* tetragonal Cs2RbVOF5 (I4mm, tetragonal): HSE06 (remark: doubtful: it includes the strain energy of another functional's geometry) formation energy from the elements -3.0 eV/atom
* tetragonal EuRuAs (P4/nmm, tetragonal): r2SCAN+D3(BJ) formation energy from the elements -0.9 eV/atom
* ZnSnF6 (R-3): PBEsol formation energy from the elements -2.4 eV/atom
* CsScMnI6 (P312): LDA (remark: doubtful: it includes the strain energy of another functional's geometry) formation energy from the elements -1.3 eV/atom
* rhombohedral Mo2ZnC (R-3m, rhombohedral): PBEsol formation energy from the elements 0.0 eV/atom
* rhombohedral Pb2MgSn2S5 (R-3m, rhombohedral): r2SCAN formation energy from the elements -0.7 eV/atom
* Hf2VSe6 (C2/m): r2SCAN+D3(BJ) (remark: doubtful: it includes the strain energy of another functional's geometry) formation energy from the elements -1.3 eV/atom
* monoclinic Y3Al3In2N8 (P2/m, monoclinic): PET-OMAD-S+D3(BJ) (machine-learned potential) formation energy from the elements -1.1 eV/atom
* trigonal RuPt3Ni4Ge4 (P3m1, trigonal): PBEsol formation energy from the elements -0.2 eV/atom
* cubic HgF (F-43m, cubic): rev-vdW-DF2 formation energy from the elements -0.9 eV/atom [observed: Hg2F2 (I4/mmm): formation enthalpy -485.34 kJ/mol, or -1.2576 eV/atom (298 K)]
* monoclinic AgMgInTe3 (Cm, monoclinic): HSE06 (remark: doubtful: it includes the strain energy of another functional's geometry) formation energy from the elements -0.6 eV/atom
* SrPb2Br6 (R-3m): r2SCAN+rVV10 formation energy from the elements -1.7 eV/atom